We ran r2SCAN on an O atom (bonded to 1 In, 1 Ga and 1 Zn; to 2 In, 1 Ga and 1 Zn without the defect; 2.91 Å from the defect) at interstitial H (charge -1; as H on metal; nearest metals Ga at 1.6 Å, Ga at 2.5 Å, In at 2.7 Å, Ga at 3.2 Å and Ga at 3.8 Å) in amorphous InGaZnO4 of low density (5.24 g/cm³) (remark: not checked against measurements; a learned potential made the glass; usually not the lowest form at this charge; without the cell's charged background, about 0.2 eV higher per unit of positive charge; with the core hole its sign may differ) and found that its initial-state contribution to the O 1s binding energy shift from the average over O atoms in the defect-free film is 0.39 eV and its O 1s binding energy shift in the initial-state approximation, relative to the same atom without the defect is -0.13 eV.